Compound & Symmetry & Method & Result \\
\hline
GaO2H2Cl & No. 14 & r2SCAN & bulk modulus K 29 GPa \\
In18AuSb5S36 & No. 6 & HSEsol & formation energy per atom -0.53 eV atom⁻¹ \\